First-principles data

wurtzite GaN (space group P63mc), B on Ga's site next to P on N's site, charge +1, spin 1/2, about Cs symmetry, nucleus: Ga with 4 N at 1.95 to 2.09 Å, 3.1 Å from the atom with the most spin
functional: hybrid DFT (HSE06)
remark: this charge is never the stable one; the isotropic part lacks core polarization
isotropic hf interaction constant a of ⁶⁹Ga: -27.1 MHz
⁶⁹Ga anisotropic hyperfine parameter b (A∥ = a + 2b): 1.81 MHz